1. MgCd2WO6 (space group R3), +3% shear strain between [0001] and [11-20]: DFT-PBEsol energy difference ΔE with respect to the unstrained lattice 2.133 meV/atom, shear stress 1.967 GPa
2. rock-salt TiC (space group Fm-3m), -0.75% uniaxial strain along [001]: PET-MAD-S 1.6 (machine-learned potential) energy difference ΔE with respect to the unstrained lattice 0.840 meV/atom, uniaxial stress (tension positive) -3.509 GPa
3. Ba₂ZrPbO₆ (space group No. 225), uniaxially strained by -0.5% along [111]: DFT-PBEsol energy difference ΔE with respect to the unstrained lattice 0.217 meV/atom, uniaxial stress (tension positive) -0.923 GPa
4. ordered Mg₀.₅Zn₀.₅O (space group No. 156), biaxial ε_∥ = +1%, (0001) plane: DFT-PBEsol energy difference ΔE with respect to the unstrained lattice 1.167 meV/atom, average of the two in-plane principal stresses (tension taken as positive) 1.868 GPa
5. In₅Al₂P₄As₃ (space group No. 160), biaxial ε_∥ = +1.6%, (0001) plane: r²SCAN+D4 energy difference ΔE with respect to the unstrained lattice 5.767 meV/atom, average of the two in-plane principal stresses (tension taken as positive) 2.256 GPa
6. magnesium methanide (Mg₂C) (space group No. 225), (001) plane strained biaxially by +3%, remaining dimensions unchanged: r²SCAN+D4 energy difference ΔE with respect to the unstrained lattice 20.88 meV/atom, average of the two in-plane principal stresses (tension taken as positive) 7.934 GPa
7. ordered PbSnSe₀.₅Te₁.₅ (space group No. 160), biaxial ε_∥ = +1%, (0001) plane: MACE-MPA-0 (machine-learned potential) energy difference ΔE with respect to the unstrained lattice 1.059 meV/atom, average of the two in-plane principal stresses (tension taken as positive) 0.516 GPa
8. Pb3CdS2Se2 (space group R3m), +2.4% shear strain between [11-20] and [1-100]: PET-MAD-S 1.6 (machine-learned potential) energy difference ΔE with respect to the unstrained lattice 0.709 meV/atom, shear stress 0.376 GPa
9. Ti₂CuAl₃ (space group No. 166), (112̄0) plane strained biaxially by +2.25%, remaining dimensions unchanged: EAM (force field) (remark: doubtful: it relaxed to a cell whose proportions differ from the given one's by over 8%) energy difference ΔE with respect to the unstrained lattice 5.822 meV/atom, average of the two in-plane principal stresses (tension taken as positive) 2.605 GPa
10. strontium metatantalate (SrTa₂O₆) (space group No. 12), +2.4% shear deformation between [100] and [010]: DFT-PBEsol energy difference ΔE with respect to the unstrained lattice 1.205 meV/atom, shear stress 1.105 GPa
11. ordered Mg₀.₂₅Hg₀.₇₅S (space group No. 156), +2.25% shear deformation between [11̄00] and [0001]: OFR2 energy difference ΔE with respect to the unstrained lattice 0.500 meV/atom, shear stress 0.283 GPa
12. MgCu₂SiSeTe₃ (space group No. 8), biaxial ε_∥ = +2.25%, (001) plane: DFT-PBEsol energy difference ΔE with respect to the unstrained lattice 4.905 meV/atom, average of the two in-plane principal stresses (tension taken as positive) 1.337 GPa